Simulation summary

According to r2SCAN, NaLi2BN2 (I4/mmm, tetragonal) has a conduction-band effective mass of 0.51 m_e.

According to r2SCAN, In3GaAlAs5 (Cm) (on the lattice of In3GaAlP5) has a softest optical mode frequency at q = 0 (negative if unstable) of 40.39 1/cm.

According to PBEsol, In4P2AsSb (P3m1, trigonal) has a volume of 28.3 Å³ per atom.

At the optB88-vdW level, Sc2Co3Ga (R-3m) (+1% uniaxial strain along [1-100]) shows a density of states within about 0.2 eV of the Fermi energy of 1.147 states/eV per atom.